At the HISS level, a (010) thin film of HfCo6Zn5 (about 12 Å thick ({110} on the underlying cubic axes), with In for the outermost Zn) (remark: doubtful) shows a spin polarisation near the Fermi level of -4.64 % and a largest spin moment on one atom of 1.881 μB.